{"compound": "cubic BAs", "space_group": "F-43m, No. 216", "system": "nitrogen incorporated on the arsenic sublattice, charge state -1, 1 unpaired electron, off-center N, free-carrier scattering neglected", "method": "r²SCAN + T-matrix and Boltzmann transport", "remark": "this method missed its lab check on dopants that give free carriers; leaves out scattering by the defect's spin or reorientation", "lattice thermal conductivity at 300 K (1e17 defects/cm³) [W/(m K)]": 1420, "lattice thermal conductivity at 300 K (1e18 defects/cm³) [W/(m K)]": 1200, "lattice thermal conductivity at 300 K (1e19 defects/cm³) [W/(m K)]": 528, "lattice thermal conductivity at 300 K (1e20 defects/cm³) [W/(m K)]": 142, "lattice thermal conductivity at 300 K (1e21 defects/cm³) [W/(m K)]": 48.3}